Calculated properties

Compound; Space group; System; Functional; Result
TaCoBaO5; C2/c; neutral H interstitial defect (H_i), 32-site supercell; r2SCAN; "net spin moment of the cell 15 μB; largest spin moment on one atom 2.848 μB"
OsHBr6; C2/m; -; HSE06+D3; magnetic moment 0.4 μB per atom
Mg2Cd3STe4; Cm; Sb substituting for Mg, 1 in 6; DD-PBE0; "calculated widest gap near the Fermi level 1.001 eV; calculated gap between filled and empty levels 1.001 eV; net spin moment of the cell 1 μB; largest spin moment on one atom 0.446 μB"
Zn3CdS2Te2; Cm; Ag replacing Zn (AgZn) (site 6 of 6), on 1 of 12 sublattice sites; PBEsol; substitution energy 0.8 eV